{"formula": "monoclinic HfO2(001) film with Ti3AlC(001) top and bottom electrodes", "case": "Al atom (bonded to 1 O at 1.86 Å and 6 Ti at 2.73 to 3.18 Å; 2.8 Å from the defect's centre; in the electrode's outer plane) at Si on Ti's site (in the electrode's outer plane) in a stack", "xc": "PBEsol ΔSCF on r2SCAN geometries", "remark": "atoms' shifts narrowly missed their lab check; one small model of the interface; atoms move off their sites; the stack's own moments are left out; the frozen core made Al's shifts 12% off in test molecules", "Al 2p XPS peak shift on the binding-energy scale, measured from the mean position inside the defect-free electrode [eV]": 0.92, "initial-state contribution to the Al 2p core-level shift relative to the mean line position inside the electrode without the defect [eV]": 0.88, "Al 2p final-state shift vs. the mean peak position in the electrode interior in the absence of the defect [eV]": 0.04}
{"formula": "cubic Y2O3", "sg": "Ia-3, #206", "case": "Al substituting for Y neighboring Si substituting for Y, charge -1, on the Y site with 6 O at 2.28 Å and the Y site with 6 O at 2.25 to 2.33 Å, atom: Al with 4 O at 1.79 to 1.88 Å, part of the defect", "xc": "r2SCAN ΔSCF", "remark": "such values missed their lab check, which had only other elements", "Al 2p BE shift referenced to the aluminum-on-yttrium defect with charge 0 [eV]": -0.71, "Al 2p initial-state CLS vs. Al_Y (q = 0) [eV]": -0.74, "final-state contribution to the Al 2p core-level shift relative to Al on the Y site in charge state 0 [eV]": 0.03}